Calculated properties

We ran DFT (PBEsol) on a (10$\bar{1}$1) slab of GaMg$_{2}$ (P6$_{3}$/mmc) (10.6 Å film) and found that its DOS near E$_{F}$ (about ±0.2 eV) is 0.420 states/eV per atom.